DFT results

Crystal	System	Theory	Remark	Hf 4f7/2 chemical shift referenced to the substrate's own Hf 4f7/2 line [eV]	Initial-state component of the Hf 4f7/2 binding energy shift with respect to the substrate line [eV]	Final-state (screening) contribution to the Hf 4f7/2 binding energy shift from the substrate line [eV]
amorphous HfO₂ surface at a coverage of 6.7 F atoms per nm²	surface Hf atom (bonded to 5 O and F, and to O of the adsorbate; 3.9 Å below the adsorbate-free surface's top heavy atom; one of 2 alike) beside adsorbed atomic O, adsorbate coverage of 0.84 per nm²	r²SCAN ΔSCF on r²SCAN+rVV10 geometries	its lab check passed, but had no case like this; one small patch, and a learned potential made the glass; the surface is metastable, as it has a lower form; a bond of the surface opens; less sure for a transition metal in a compound	0.48	0.45	0.03